Computed values

PBEsol predicts that TiO2 (anatase, 12 f.u.) with 2 of the Ti sites occupied by Sc and 1 of the O sites vacant (lowest arrangement found, stress-free, space group P1, the ideal anatase cell's axes a ≤ b, single domain at 0 K and fixed strain) (remark: the same calculation in r2SCAN+rVV10 missed its lab check; the cell is polar, so this may be a frozen ferroelectric's response) has a minimum principal static relative permittivity of 21.5, an intermediate principal static relative permittivity of 40.9 and a largest principal component of the total (electronic + ionic) static dielectric tensor of 44.8.
r2SCAN+rVV10 with PBEsol's Born charges and ε∞ gives anatase TiO2 with 1 Bi for Ti and 1 Ta for Ti in 8 formula units (lowest arrangement found, stress-free, space group P1, the ideal anatase cell's axes a ≤ b, single domain at 0 K and fixed strain) (remark: this method missed its lab check; the cell is polar, so this may be a frozen ferroelectric's response) a minimum principal static relative permittivity of 25.4, an intermediate principal static relative permittivity of 48.8 and a largest principal component of the total (electronic + ionic) static dielectric tensor of 55.2.
LDA predicts that Al-substituted rutile TiO2 (16-f.u. supercell, 2 Al_Ti, 1 oxygen vacancy) (one quasi-random cell, stress-free, space group Cm, the ideal rutile cell's axes a ≤ b, single domain at 0 K and fixed strain) (remark: the same calculation in r2SCAN+rVV10 missed its lab check; the cell is polar, so this may be a frozen ferroelectric's response; undoped rutile TiO2 comes out much too soft) has a minimum principal static relative permittivity of 67.4, an intermediate principal static relative permittivity of 152 and a largest principal component of the total (electronic + ionic) static dielectric tensor of 160.
r2SCAN+rVV10 with PBEsol's Born charges and ε∞ gives rutile-phase TiO2 containing 1 Be and 2 Ta in place of Ti atoms per 16 formula units (lowest arrangement found, stress-free, space group Cm, the ideal rutile cell's axes a ≤ b, single domain at 0 K and fixed strain) (remark: this method missed its lab check; the rutile cell is partly reconstructed; the rutile cell can't hold a distortion that may lower it; the cell is polar, so this may be a frozen ferroelectric's response; undoped rutile TiO2 comes out much too soft) a minimum principal static relative permittivity of 104, an intermediate principal static relative permittivity of 117 and a largest principal component of the total (electronic + ionic) static dielectric tensor of 182.
r2SCAN+rVV10 with PBEsol's Born charges and ε∞ predicts that rutile TiO2 with 1 B for Ti and 1 F for O in 8 formula units (lowest arrangement found, stress-free, space group P1, the ideal rutile cell's axes a ≤ b, single domain at 0 K and fixed strain) (remark: this method missed its lab check; the cell is polar, so this may be a frozen ferroelectric's response; undoped rutile TiO2 comes out much too soft) has a minimum principal static relative permittivity of 59.2, an intermediate principal static relative permittivity of 68.5 and a largest principal component of the total (electronic + ionic) static dielectric tensor of 100.
r2SCAN+rVV10 with PBEsol's Born charges and ε∞ predicts that a periodic anatase TiO2/SiO2 (100) heterostructure (1 and 1 cation planes in turn, stress-free, space group P21/m, the ideal anatase cell's axes, single domain at 0 K and fixed strain) (remark: this method missed its lab check) has a minimum principal static relative permittivity of 10.3, an intermediate principal static relative permittivity of 15.8 and a largest principal component of the total (electronic + ionic) static dielectric tensor of 16.6.
LDA gives germanium-alloyed rutile TiO2 containing 1 Ge in place of Ti per 8 formula units ((001) film at 0% biaxial strain, space group C2/m, the ideal rutile cell's axes a ≤ b, single domain at 0 K and fixed strain) (remark: the same calculation in r2SCAN+rVV10 missed its lab check; undoped rutile TiO2 comes out much too soft) a minimum principal static relative permittivity of 123, an intermediate principal static relative permittivity of 131 and a largest principal component of the total (electronic + ionic) static dielectric tensor of 152.
PBEsol predicts that perovskite-type BaTiO3 incorporating 2 H in the interstices and 1 vacancy on the Ba sublattice per 8 formula units (lowest arrangement found, stress-free, space group P1, pseudocubic axes a ≤ b ≤ c, single domain at 0 K and fixed strain) (remark: the same calculation in r2SCAN+rVV10 missed its lab check; the cell is polar, so this may be a frozen ferroelectric's response) has a minimum principal static relative permittivity of 26.9, an intermediate principal static relative permittivity of 35.7 and a largest principal component of the total (electronic + ionic) static dielectric tensor of 106.